Computed values

CaZn11 [I41/amd] / BEEF-vdW / density of states N(E) averaged over approximately E_F ± 0.4 eV 0.200 states/eV per atom
La3STe2 [P-3m1], bromine incorporated on the tellurium sublattice, substituted fraction x = 1/8 / DFT-LDA / density of states N(E) averaged over approximately E_F ± 0.4 eV 0.703 states/eV per atom
LuCu2Si2 [I4/mmm], (100) surface, 5.8 Å film / hybrid DFT (HSE06) (remark: doubtful) / density of states N(E) averaged over approximately E_F ± 0.2 eV 0.330 states/eV per atom
quaternary Heusler CoMnRhSn [F-43m], (110) slab, film 8.6 angstroms in thickness / MS-B86bl / theoretical bandgap 0.0 eV
Mg4Pt4Rh4ScTi3 [P-42m] / MS-B86bl / density of states N(E) averaged over approximately E_F ± 0.4 eV 0.523 states/eV per atom
ZrNb3CN3 [P3m1], (11-20) surface, 6.1 Å film / DFT (PBEsol) / vacuum work function 3.9 eV
B2Ir3 [Fdd2] / r²SCAN+SOC / average volume per atom 12 A^3/atom
pyrite-type FeTe2, (001) slab, film 12.4 angstroms in thickness / DFT (r2SCAN) / theoretical bandgap 0.5 eV [experiment: bulk FeTe2 (marcasite, Pnnm): band gap = 0.92 eV (polycrystal, thermal gap, from data above 600 K)]